Calculated properties

When ordered Mg0.5Hg0.25Zn0.25S in P3m1 is calculated with DFT-PBEsol, the volume is 22.4 Å³ per atom.

We ran modified Tersoff (force field) on BC8 Si (uniaxial strain ∥ [001]: +3%, transverse dimensions constant) and found that its lowest optical phonon at the zone centre (negative if imaginary) is 115.1 cm⁻¹.

We ran DFT-HSE06 on InGaAs2 in P3m1 and found that its volume is 25.7 Å³ per atom.

We ran MACE-MPA-0 (machine-learned potential) on Al2CS in P-4m2 and found that its elastic constant C44 is 64.02 GPa, its Poisson's ratio (Hill average) is 0.283, its longitudinal speed of sound in a polycrystal is 8.533 km/s, its transverse speed of sound in a polycrystal is 4.695 km/s and its elastic Debye temperature is 627.6 K.

We ran DFT-r2SCAN on NiV2Te4 in C2/m and found that its volume is 21.3 Å³ per atom.

When InPSZn in R3m (fixed ZnGaPS cell) is calculated with DFT-HSE06, the theoretical band gap is 1.90 eV.

We ran SOGGA on CdCl6Nb2 in C2/m and found that its density of states within about 0.2 eV of the Fermi level is 0.334 states/eV per atom.

When chalcopyrite InLiTe2 is calculated with B1WC, the theoretical band gap is 2.25 eV. As measured, it has a band gap of 1.46 eV (chalcopyrite).

We ran rev-vdW-DF2 on Hf3ScZr in Cm and found that its energy of formation is 0.01 eV per atom.

When AlCo2Si2 in P-3m1 is calculated with DFT (LDA), the volume is 11.7 Å³ per atom.

We ran TM on FeTaF6 in Fm-3m (-1% uniaxial strain along [001]) and found that its net moment is 0.38 μB per atom.

When CdHgZn2Se4 in Cm (+2% uniaxial strain along [100], other dimensions held) is calculated with Stillinger-Weber (force field) (remark: without LO-TO splitting), the top optical phonon is 309 cm⁻¹.